Within DFT (PBEsol), KLaHfO4 (space group P4/nmm, tetragonal) (remark: without LO-TO splitting) is found to have a highest phonon wavenumber at q = 0 (without LO–TO splitting) of 749 cm-1.
Within DFT (PBEsol), YLuTa2O8 (space group P2) (remark: without LO-TO splitting) is found to have a highest phonon wavenumber at q = 0 (without LO–TO splitting) of 807 cm-1.
Within PET-OMat-S (machine-learned potential), MoHg7 (space group Fm-3m, cubic) (remark: without LO-TO splitting) is found to have a highest phonon wavenumber at q = 0 (without LO–TO splitting) of 112 cm-1.
Cd2SeTe (space group P3m1, trigonal) ((0001)-plane biaxial strain: +3%, cell clamped out of plane) was studied in DFT (PBE) (remark: without LO-TO splitting), where its highest phonon wavenumber at q = 0 (without LO–TO splitting) equals 153 cm-1.